First-principles data

Task: estimate the r²SCAN+rVV10 result for SiH2Cl2 adsorbed on bare Ru(0001) (coverage 0.99 per nm², reacted: split into SiCl2 (on Ru) and 2 × H (on Ru), 2 Si-H bonds opened).
Answer: nonlocal dispersion term of the adsorption energy -0.49 eV

Q: What does r²SCAN+rVV10 give for SiH2I2 adsorbed on bare θ-TaN(0001), ending in Ta (coverage 1.12 per nm², reacted: split into SiH2 (on Ta) and 2 × I (on Ta), 2 I-Si bonds opened) (remark: the surface is metastable, as it has a lower form)?
A: The nonlocal dispersion term of the adsorption energy is -0.76 eV.